At the ωB97M-V/SMD//B3LYP-D4 level, the intermediate in the aqueous oxidation of the Si-H bond of Si(SiH3)2F-H (a cluster model of silicon) by peracetic acid with HF (3 further explicit waters, etchant at 1 mol/L, its parts already together, multistep oxidation; at this point: adduct) shows a Wiberg bond index (WBI) for the Si-H bond to the departing group of 0.89, a net atomic charge of the silicon centre from intrinsic atomic orbitals of 0.74 e, a q_IAO(leaving H) of -0.17 e and a Wiberg bond order (WBO) of the new silicon–oxygen bond of 0.35.
At the ωB97M-V/SMD//B3LYP-D4 level, the second transition state in the aqueous oxidation of the Si-H bond of Si(SiH3)(OH)2-H (a cluster model of silicon) by H2O2 with NH3 (3 further explicit waters, etchant at 1 mol/L, its parts already together, multistep oxidation; at this point: H-O forms, Si-H breaks, O-O breaks and H transfer) shows a Wiberg bond index (WBI) for the Si-H bond to the departing group of 0.51, a net atomic charge of the silicon centre from intrinsic atomic orbitals of 1.35 e and a q_IAO(leaving H) of -0.20 e.
At the ωB97M-V/SMD//B3LYP-D4 level, the first transition state in the aqueous oxidation of the Si-H bond of Si(GeH3)3-H (a cluster model of SiGe) by H2O2 with NH3 (3 further explicit waters, etchant at 1 mol/L, its parts already together, multistep oxidation; at this point: Si-O forms) shows a Wiberg bond index (WBI) for the Si-H bond to the departing group of 0.93, a net atomic charge of the silicon centre from intrinsic atomic orbitals of 0.29 e, a q_IAO(leaving H) of -0.12 e and a Wiberg bond index of the forming Si–O bond of 0.17.